Computed values

metal–ferroelectric–metal stack (P4mm KNbO₃ (001) film, IrAl (001) electrodes with Ir termination, short-circuited), abrupt interfaces, CsCl-type IrAl strained to match a single-domain, NbO₂-terminated film of 17 cation planes; r2SCAN+rVV10 (remark: not checked against measurements; the electrode is strained by up to 6.1%; sensitive to the k-mesh; carriers spilled into the film in r2SCAN+rVV10, so barriers and fields reflect a pinned band edge, not the interface); out-of-plane electric field in the film (negative if it opposes the polarization) -2.0 MV/cm
amorphous Al2O3 on amorphous In3GaZn2O8, added N atom (bonded to 1 H at 1.02 Å, 1 Ga at 1.91 Å, 1 Zn at 1.98 Å and 1 Al at 2.00 Å; 0.6 Å into the amorphous In3GaZn2O8 from the interface) at an O vacancy with added NH (charge 0; 1.1 Å into the amorphous In3GaZn2O8 from the interface) in a stack; r2SCAN ΔSCF on HSE06 geometries (remark: atoms' shifts narrowly missed their lab check; one small model of the interface); core-level N 1s binding energy (from the valence band maximum of amorphous In3GaZn2O8, calibrated to one measured line) 395.37 eV
Si in Fd-3m, recoiling Si atom, bonded to 4 Si, 144-atom cell at 0 K, kicked along [-0.46 -1 -0.53], 60° from pointing at a bonded neighbour, on a line that passes 0.8 Å from the Si atom 4.4 Å ahead; r2SCAN molecular dynamics (remark: not checked against measurements; may be too low, as the damage wasn't relaxed; from the kinematics of one head-on collision with a free atom); minimum H ion energy to give the threshold recoil (for any lasting damage) 93.4 eV; minimum He ion energy to give the threshold recoil (for any lasting damage) 28.6 eV; minimum B ion energy to give the threshold recoil (for any lasting damage) 15.6 eV; minimum F ion energy to give the threshold recoil (for any lasting damage) 13.0 eV; minimum Ar ion energy to give the threshold recoil (for any lasting damage) 12.9 eV; minimum As ion energy to give the threshold recoil (for any lasting damage) 15.8 eV
clean (0001)-oriented α-Al₂O₃ surface, N atom (in C9H24HfN3; bonded to 2 C and Hf) of the adsorbed product of the step Hf(NEtMe)4 → Hf(NEtMe)3* + NEtMe*, at a coverage of 0.73/nm²; r2SCAN+rVV10 (remark: the product may have lower forms); bond length N-C 1.46 Å; bond length N-Hf 2.00 Å; height above the adsorbate-free surface's top heavy atom 2.9 Å
2L MoS₂ (R-type, AbA BcB → AbA CaC sliding), under a normal load of 2 GPa, stacking sequence read from the bottom, uppercase = anion; DFT (LDA) (remark: not checked against measurements); energy of a shear domain wall (Frenkel-Kontorova model) 1.435 eV/nm; energy of a tensile domain wall (Frenkel-Kontorova model) 2.311 eV/nm; width of a tensile domain wall (Frenkel-Kontorova model) 4.30 nm
dehydrated amorphous SiO₂ with strained, exposed Si sites and 1.4 free OH/nm², O atom (in C2F3O2; bonded to C, and to Si of the surface) of reacted CF3COOH (split into C2F3O2 (on Si) and H (on O)), at a coverage of 0.69/nm²; PBEsol ΔSCF on r2SCAN+rVV10 geometries (remark: its lab check passed, but had no case like this; one small patch, and a learned potential made the glass; the surface is metastable, as it has a lower form; other products may be lower); core-level O 1s binding energy (from the vacuum level of the adsorbate-free surface, calibrated to one measured line) 539.76 eV; core-level O 1s binding-energy shift (relative to the substrate's own line) 1.59 eV
V_O with added H near the a-SiO₂/a-InGaZnO₄ interface (model 2), 0.4 Å deep in a-SiO₂, measured from interface 1; DFT-HSE06 (remark: one site in one model; one charge is only metastable; includes a wider rearrangement of the stack; this method missed its lab check); transition level above valence band of amorphous InGaZnO4 (+1/0) 4.42 eV; transition level above valence band of amorphous InGaZnO4 (+1/-1) 3.46 eV
amorphous HfO₂ with an OH coverage of 6.7 nm⁻², etch step *Hf + *OH + HCl(g) + H2O(g) → *Hf-Cl + H2O(g) + H2O(g) (HCl turning OH into H2O, with H2O as the proton's relay), 1.19 nm^2 surface supercell; r2SCAN+rVV10 (remark: not checked against measurements; one patch of a glass that a learned potential made); co-adsorption energy of both molecules before reaction (negative if bound) -1.22 eV; reaction energy (from the separated reactants to the separated products) -0.58 eV; reaction energy (from the separated reactants to the separated products, at the best site found) -0.69 eV; reaction energy (from the separated reactants to the adsorbed products, before desorption) -1.89 eV; desorption energy of both gaseous products 1.32 eV
MoOCl4 adsorbed on Si-terminated Mo5Si3(110); rev-vdW-DF2; zero-point energy change on adsorption 0.02 eV; net Bader charge on the adsorbate -2.17 e; work function change on adsorption (one adsorbate per 1.01 nm²) 0.77 eV; highest harmonic wavenumber of the adsorbate 674 cm-1
third intermediate in the aqueous cleavage of the Si-N bond of Si(NH2)3-NHSi(NH2)3 (a cluster model of silicon nitride) by HF, 3 further explicit waters, etchant at 1 mol/L, associative path; at this point: adduct; B3LYP-D4/C-PCM; Si-N distance (bond to the leaving group) 2.106 Å; Si-F distance (new bond) 1.712 Å; angle between the new bond and the bond to the leaving group 178 degrees
O vacancy with added NH near the interface of amorphous Al2O3 on bixbyite In2O3(001), 0.1 Å deep in a-Al₂O₃, measured from interface 1; DFT-r2SCAN (remark: one site in one model; shallow levels aren't counted); stable charge with the Fermi level at the VBM of bixbyite In2O3 1 e; stable charge with the Fermi level at the CBM of bixbyite In2O3 0.00 e
AsH₃ adsorbed on the clean m-ZrO₂(-111) surface, undissociated, 0.75 molecules/nm²; ωB97M-V//r2SCAN+rVV10 (remark: not checked against measurements); adsorption energy (negative if bound) -0.63 eV